Calculated properties

We ran r2SCAN ΔSCF on an O atom (neighbours Ga at 1.87 Å (which has 4 O), Zn at 2.04 Å (4 O), In at 2.14 Å (5 O), In at 2.38 Å (6 O)) in In-Ga-Zn oxide (amorphous, 2:1:2 metal atomic ratio) (defect-free, quenched sample 5) (remark: not checked against measurements; a learned potential made the glass) and found that its O 1s BE shift vs. mean O BE of the defect-free film is 0.72 eV.
We ran r2SCAN ΔSCF on r2SCAN+rVV10 geometries on an O atom (in C5H7O2; bonded to C, and to Al of the surface; accepting an H bond from O; O-C 1.28 Å, O-surface Al 1.99 Å) of reacted acetylacetone (enol) (split into C5H7O2 (on Al) and H (on O)) on hydroxylated α-Al₂O₃(1-102) (4.1 terminal OH/nm², 4.1 bridging OH/nm²) (coverage 0.82 per nm²) (remark: not checked against measurements; other products may be lower) and found that its O 1s XPS chemical shift from O bound to C in gas-phase acetylacetone (Hacac) is 0.09 eV, its initial-state part of the O 1s shift (relative to O bonded to C in gaseous Hacac) is 1.23 eV and its screening (final-state) part of the O 1s binding-energy shift vs. O bonded to C in gas-phase acetylacetone is -1.14 eV.
When an O atom (bonded to 2 Zr at 2.11 to 2.18 Å and 1 W at 2.11 Å; 1.8 Å from the defect's centre; 2.0 Å into the orthorhombic Hf0.5Zr0.5O2 from the electrode's outer plane that the polarization points towards) at an O vacancy (2.1 Å into the orthorhombic Hf0.5Zr0.5O2 from the electrode's outer plane that the polarization points towards) in a stack of orthorhombic Hf₀.₅Zr₀.₅O₂ MIM structure (W(001) electrodes, O excess of 6.0 atoms/nm²) is calculated with PBEsol ΔSCF on r2SCAN geometries (remark: atoms' shifts narrowly missed their lab check; one small model of the interface; the stack has a lower, rebuilt form), the O 1s core-level shift relative to the same atom in the defect-free structure is 0.30 eV, the O 1s initial-state shift referenced to the same atom without the defect is 0.40 eV and the ΔEB^final(O 1s), screening term only, vs. the same atom without the defect is -0.10 eV.
When an O atom (in C5HF6O2; bonded to C; accepting an H bond from O) of reacted hexafluoroacetylacetone (enol) (split into C5HF6O2 (on Hf) and H (on O)) on aminated m-HfO₂(001) (3.8 μ-NH₂ nm⁻², 3.8 μ-OH nm⁻²) (coverage 0.95 per nm²) is calculated with PBEsol ΔSCF on r2SCAN+rVV10 geometries (remark: not checked against measurements; the surface is metastable, as it has a lower form; other products may be lower), the ΔEB(O 1s) vs. O bonded to C in gas-phase Hhfac is -2.63 eV.
When a surface O atom (bonded to 3 La; 1.0 Å below the adsorbate-free surface's top heavy atom) beside the adsorbed product of the step O-H* + ZnEt2 → O-ZnEt* + C2H6 on hydroxylated hexagonal La2O3(0001), with 10.0 OH per nm² (coverage 0.83 per nm²) is calculated with r2SCAN ΔSCF on r2SCAN+rVV10 geometries (remark: its lab check passed, but had no case like this; one of several forms of this termination; the surface is metastable, as it has a lower form; the substrate's O line converged slowly; the product may have lower forms; a little less sure, as it converged slowly), the O 1s binding energy shift relative to the substrate peak is -0.18 eV and the final-state term of ΔEB(O 1s) relative to the substrate peak is 0.15 eV.
We ran HSE06 ΔSCF on an O atom (bonded to 1 Si at 1.63 Å and 2 In at 2.19 to 2.44 Å; 3.4 Å from the defect's centre; 1.8 Å into the amorphous InGaZnO4 from the interface) at an O vacancy with added N (charge -1; 1.3 Å into the amorphous InGaZnO4 from the interface) in a stack of amorphous SiO2 on amorphous InGaZnO4 (remark: atoms' shifts narrowly missed their lab check; one small model of the interface) and found that its O 1s core-level shift with respect to the mean binding energy in the interior of a-InGaZnO₄ without the defect is -0.72 eV.
We ran r2SCAN ΔSCF on HSE06 geometries on an added O atom (bonded to 1 H at 0.96 Å and 1 C at 1.40 Å with an angle of 110°; 0.5 Å into the amorphous SiO2 from the interface at the Si face (0001) of 4H-SiC) at a regular C-C bond with added O (charge 0; 0.5 Å into the 4H-SiC from the interface at the Si face (0001) of 4H-SiC) in a stack of model 4 of a 4H-SiC slab with SiO₂-covered polar surfaces (remark: atoms' shifts narrowly missed their lab check; one small model of the interface; a bond of the stack has broken; the named bond stays whole, and another breaks) and found that its O 1s core-level shift with respect to the mean binding energy in the interior of a-SiO₂ without the defect is -0.36 eV.
We ran HSE06 ΔSCF on r2SCAN geometries on an O atom (neighbours Zn at 1.96 Å (which has 5 O), In at 2.11 Å (6 O), In at 2.13 Å (3 O); 3.06 Å from the defect) at an O vacancy with one H 3.6 Å away (charge -1; as H on metal; the missing O was bonded to 3 In and 1 Zn; the metals nearest to the vacant site are In at 1.7 Å, In at 2.0 Å, In at 2.3 Å, In at 3.5 Å and In at 3.9 Å) in amorphous In-Ga-Zn oxide (In:Ga:Zn = 10:1:1) (remark: not checked against measurements; a learned potential made the glass; it may ionize in a larger cell; metals trap two of the electrons, and in HSE06 such forms are almost never as stable as charge +1; without the cell's charged background, about 0.2 eV higher per unit of positive charge) and found that its O 1s BE shift vs. mean O BE of the defect-free film is -0.39 eV.
When an O atom (bonded to 3 Al at 1.77 to 1.88 Å; 2.4 Å from the defect's centre; 2.7 Å into the amorphous Al2O3 from the interface) at an O vacancy (charge +2; 3.3 Å into the amorphous Al2O3 from the interface) in a stack of a-Al₂O₃/a-In₃GaZn₂O₈ stack is calculated with PBEsol ΔSCF on HSE06 geometries (remark: atoms' shifts narrowly missed their lab check; one small model of the interface; includes a wider rearrangement of the stack), the O 1s core-level shift relative to the same atom in the defect-free structure is 0.92 eV, the O 1s initial-state shift referenced to the same atom without the defect is 1.00 eV and the ΔEB^final(O 1s), screening term only, vs. the same atom without the defect is -0.08 eV.
We ran r2SCAN ΔSCF on HSE06 geometries on an O atom (bonded to 1 Si at 1.60 Å and 1 P at 1.61 Å with an angle of 146°; bonded to the added P; 2.9 Å into the amorphous SiO2 from the interface) at a Si dangling bond (backed by three O) with P in place of the Si (charge 0; 4.3 Å into the amorphous SiO2 from the interface) in a stack of (110)Si/SiO₂ structure (remark: atoms' shifts narrowly missed their lab check; one small model of the interface) and found that its O 1s core-level shift with respect to the mean binding energy in the interior of a-SiO₂ without the defect is -0.07 eV.
When an O atom (bonded to 3 Al at 1.78 to 1.88 Å; 2.6 Å from the defect's centre; 5.4 Å into the amorphous Al2O3 from the interface) at an O vacancy (charge -2; 5.2 Å into the amorphous Al2O3 from the interface) in a stack of a-Al₂O₃/a-SiO₂ stack is calculated with PBEsol ΔSCF on HSE06 geometries (remark: atoms' shifts narrowly missed their lab check; one small model of the interface), the O 1s core-level shift with respect to the mean binding energy in the interior of a-Al₂O₃ without the defect is -0.78 eV, the initial-state part of ΔEB(O 1s) w.r.t. the mean EB of interior sites in amorphous Al₂O₃ with the defect absent is -0.43 eV and the total minus initial-state O 1s BE shift, both measured from the mean line inside the amorphous Al₂O₃ with the defect absent is -0.35 eV.
When an O atom (neighbours Ga at 1.86 Å (which has 4 O), Ga at 1.91 Å (4 O), Ga at 2.03 Å (4 O); 1.69 Å from the defect) at an O vacancy (charge +2; the missing O was bonded to 3 Ga; nearest metals Ga at 2.2 Å, Ga at 2.3 Å, Ga at 2.3 Å, Ga at 3.4 Å and In at 3.4 Å) in amorphous ternary oxide containing indium and gallium in a mole ratio of 1 to 5 is calculated with LAK ΔSCF on r2SCAN geometries (remark: not checked against measurements; a learned potential made the glass; without the cell's charged background, about 0.2 eV higher per unit of positive charge), the O 1s BE shift vs. mean O BE of the defect-free film is 0.81 eV.
When an O atom (bonded to 1 Si at 1.60 Å and 1 Hf at 2.05 Å with an angle of 99°; 4.5 Å from the defect's centre; 0.9 Å into the amorphous SiO2 from the interface) at an O vacancy (charge -2; 0.4 Å into the orthorhombic Hf0.5Zr0.5O2 from the interface) in a stack of o-Hf₀.₅Zr₀.₅O₂(100) on a-SiO₂ is calculated with HSE06 ΔSCF (remark: atoms' shifts narrowly missed their lab check; one small model of the interface; the alloy is an ordered stand-in), the O 1s core-level shift relative to the same atom in the defect-free structure is -0.61 eV.
We ran r2SCAN ΔSCF on a defect pair of Al on the Y site and Ge on the Y site in C-type Y₂O₃ (charge -1, on the Y site with 6 O at 2.25 to 2.33 Å and the Y site with 6 O at 2.28 Å, atom: O with 1 Al at 1.80 Å and 2 Y at 2.28 to 2.40 Å, 1.8 Å from the defect) (remark: such values missed their lab check) and found that its change in oxygen 1s binding energy from its perfect-crystal value is -0.75 eV, its initial-state component of the oxygen 1s XPS chemical shift, referenced to the defect-free host is -0.81 eV and its final-state contribution to the O 1s core-level shift relative to the perfect crystal is 0.06 eV.
We ran HSE06 ΔSCF on r2SCAN geometries on an O atom (neighbours Ga at 1.86 Å (which has 4 O), Zn at 1.92 Å (4 O), Zn at 2.05 Å (5 O); 2.64 Å from the defect) at an O vacancy with one H 2.7 Å away (charge -1; as H on metal; the missing O was bonded to 1 In, 1 Ga and 1 Zn; the metals nearest to the vacant site are Zn at 1.8 Å, In at 1.8 Å, In at 2.8 Å, In at 2.9 Å and Ga at 3.1 Å) in amorphous In-Ga-Zn oxide (In:Ga:Zn = 4:2:3) (remark: not checked against measurements; a learned potential made the glass; metals trap two of the electrons, and in HSE06 such forms are almost never as stable as charge +1; without the cell's charged background, about 0.2 eV higher per unit of positive charge) and found that its O 1s BE shift vs. mean O BE of the defect-free film is -0.40 eV.
When a defect pair of La on the Zr site and Ta on the Hf site in ordered Hf₀.₅Zr₀.₅O₂ (space group #7) (polar orthorhombic phase, Hf and Zr in alternate (001) planes, charge 0, atom: O with 1 Ta at 1.93 Å, 1 Hf at 2.24 Å and 1 Zr at 2.28 Å, 1.9 Å from the defect) is calculated with PBEsol ΔSCF on r2SCAN geometries (remark: such values missed their lab check), the O 1s core-level shift relative to the same site in the perfect crystal is 0.39 eV and the O 1s binding energy minus its site-averaged value in the defect-free lattice is 0.16 eV.